DFT results

We ran DFT-LDA on a (100)-oriented surface of RhCo (#59) (5.2-Å-thick slab) and found that its net spin moment is 1.1 Bohr magnetons per atom.
We ran DFT (PBEsol) on a (11-20)-oriented surface of Mn2STe (#160) (4.2-Å-thick slab) and found that its net spin moment is 2.5 Bohr magnetons per atom.
When FePS3 (#12) is calculated with DFT-LDA, the net spin moment is 0.7 Bohr magnetons per atom.
When a (11-20)-oriented surface of AgCrS2 (#160) (3.5-Å-thick slab) is calculated with DFT (PBE), the net spin moment is 0.8 Bohr magnetons per atom.
When a (101)-oriented surface of BaCo2As2 (#139) (11.1-Å-thick slab) is calculated with PW91, the net spin moment is 0.1 Bohr magnetons per atom.
We ran DFT-LDA on a (111)-oriented film of Ag (about 9 Å thick, with iron in place of the outermost silver) and found that its net spin moment is 1.5 Bohr magnetons per atom.
We ran rev-vdW-DF2 on a sheet of MnSnCl6 (R3) (1 layer) and found that its net spin moment is 0.6 Bohr magnetons per atom.
We ran DFT-LDA on TaTiO4 (Cmmm) and found that its net spin moment is 0.0 Bohr magnetons per atom.
When CoCu (#12) is calculated with DFT (r2SCAN), the net spin moment is 0.9 Bohr magnetons per atom.
We ran DFT (PBEsol) on a (100)-oriented surface of MnP (#62) (7.7-Å-thick slab) and found that its net spin moment is 0.8 Bohr magnetons per atom.
We ran r²SCAN+rVV10 on MnFeNi (#107) (remark: not the ground state) and found that its net spin moment is 2.2 Bohr magnetons per atom.
When a (10-10)-oriented surface of dhcp Co (#194) (8.6-Å-thick slab) is calculated with DFT (PBE), the net spin moment is 1.7 Bohr magnetons per atom.
We ran PBE+rVV10L on a (100)-oriented surface of TiAl3-type VPd3 (3.8-Å-thick slab) and found that its net spin moment is 0.4 Bohr magnetons per atom.
We ran DFT (PBE) on a (0001)-oriented surface of Fe3Sn (#194) (6.4-Å-thick slab) and found that its net spin moment is 1.7 Bohr magnetons per atom.
We ran DFT (PBEsol) on a (001) film of Ta (about 10 Å thick, with Fe for the outermost Ta) and found that its net spin moment is 0.6 Bohr magnetons per atom.
When a (111)-oriented surface of γ′-TiCo3 (4.1-Å-thick slab) is calculated with DFT (PBE), the net spin moment is 0.7 Bohr magnetons per atom.
When TiZr2NbO8 (#47) is calculated with rSCAN, the net spin moment is 0.0 Bohr magnetons per atom.
When a (100)-oriented surface of CoFe (#65) (4.2-Å-thick slab) is calculated with DFT (PBEsol), the net spin moment is 2.3 Bohr magnetons per atom.
When the (10-10) surface of PtCrSb2 (P-3m1) (3.6 Å film) is calculated with DFT (PBE), the net spin moment is 1.1 Bohr magnetons per atom.
When a (001) film of FeB (about 7 Å thick) is calculated with DFT (PBEsol), the net spin moment is 0.7 Bohr magnetons per atom.
When the (110) surface of Heusler MnCo2Si (Fm-3m) (3.9 Å film) is calculated with DFT-LDA, the net spin moment is 1.1 Bohr magnetons per atom.
We ran DFT (PBE) on YCoNi4 (#65) and found that its net spin moment is 0.4 Bohr magnetons per atom.
When a (11-20)-oriented surface of Sc2V (#187) (9.4-Å-thick slab) is calculated with DFT (PBEsol), the net spin moment is 0.6 Bohr magnetons per atom.
When a (110)-oriented surface of Cs2MoTlF6 (#225) (13.5-Å-thick slab) is calculated with r²SCAN+D3(BJ), the net spin moment is 0.3 Bohr magnetons per atom.